Calculated properties

AlB3N3As (No. 25) | PBE+D3(BJ) (remark: doubtful) | harmonic mean of the directional hole effective masses 0.392 m_0
Cs5RbBr6 (No. 10), uniaxially strained by -0.8% along [100] | DFT (PBE) | mean atomic volume 41.3 Å³ per atom
fcc molybdenum | CHGNet 0.3.0 (machine-learned potential) (remark: doubtful: the cell is unstable against strain in DFT) | elastic modulus C11 164.7 GPa | elastic modulus C12 234.8 GPa | elastic modulus C44 9.35 GPa
PbSrHfSnO6 (No. 47), 9 GPa | DFT (PBE) | frequency of the lowest Γ-point optical mode (negative values denote imaginary frequencies) -165.2 cm^-1
spinel zinc gallium oxide | DFT-LDA | calculated direct band gap 2.802 eV
PbSiGe2 (No. 156), 3 GPa | TPSS | DOS(E_F) 0.208 states/eV per atom | average Fermi velocity 4.572 10⁵ m/s
YAgOS (No. 160) | SevenNet-0 (machine-learned potential) (remark: without LO-TO splitting) | highest Γ-point phonon frequency 323 cm^-1
2H-tungsten(IV) telluride, +2.4% (0001) biaxial strain, out-of-plane dimension fixed | rev-vdW-DF2 (remark: doubtful) | strain-induced change in total energy 13.73 meV per atom
Gd3Au6Ga2 (No. 229) | PBE+U | max. atomic spin moment m_s 6.990 Bohr magnetons
Sn2Si3CGe4 (No. 44), under biaxial strain of -1% in the (001) plane | SCAN | DOS within ~0.2 eV of E_F 0.099 states/eV per atom
Mg2SnSiAs4 (No. 5) | DFT (PBE) | harmonic mean of the directional hole effective masses 0.179 m_0
HfTiSi2 (No. 26), +1.5% (001) biaxial strain, out-of-plane dimension fixed | DFT (PBE) (remark: doubtful) | strain-induced change in total energy 7.483 meV per atom
La3YO6 (Cm), +2% biaxial strain in the (001) plane | rSCAN | calculated direct band gap 4.360 eV
hafnium zirconate (No. 115) | GW (G0W0@PBE) | calculated direct band gap 5.909 eV
Ga6AlAs6Sb (No. 8), under biaxial strain of -0.8% in the (001) plane | DFT (PBE) | calculated direct band gap 0.444 eV
NbW3 (No. 65), under biaxial strain of +3% in the (001) plane | PBEsol+SOC | DOS within ~0.2 eV of E_F 0.410 states/eV per atom
Mg2LaTaN4 (No. 119) | DFT (PBEsol) | unit-cell edge length a 4.461 Å | c 10.18 Å | mass density 6.958 g/cm³ | average distance from each atom to its closest neighbor 2.177 Å
Pb2CGe (No. 156) | PET-OMAD-S (machine-learned potential) | elastic modulus C44 19.28 GPa
Li3Cu5O4 (No. 5) | DFT (PBEsol) (remark: doubtful) | harmonic mean of the directional hole effective masses 1.002 m_0
CoCu (No. 164) | DFT (PBE) | net magnetization 0.80 μB/atom
Ti4MoCN4 (Imm2) | r2SCAN meta-GGA (remark: doubtful: it includes the strain energy of another functional's geometry) | heat of formation -1.46 eV/atom
yttrium orthoniobate (No. 115), 20 GPa | r2SCAN meta-GGA (remark: doubtful) | conduction-band effective mass 0.65 m_0
HfSiC2 (No. 160) | DFT (PBEsol) (remark: doubtful: the cell is unstable against strain in DFT) | elastic modulus C11 295.0 GPa | elastic modulus C12 97.24 GPa | elastic modulus C13 99.33 GPa | elastic modulus C33 373.8 GPa | elastic modulus C44 -10.74 GPa
NbTaSi4 (No. 22) | PET-OMat-S (machine-learned potential) (remark: without LO-TO splitting) | highest Γ-point phonon frequency 412 cm^-1